Calculated properties

Al$_8$As$_5$PSb$_2$ [Pm, monoclinic], neutral Al monovacancy (site 7 of 8), 64 atoms/cell by r2SCAN+D3(BJ) (remark: doubtful: the moment doesn't fit the electron count, so bands are partly filled on this k-mesh) → total magnetic moment per cell 2 μ_B, max. atomic spin moment m$_s$ 0.344 μ_B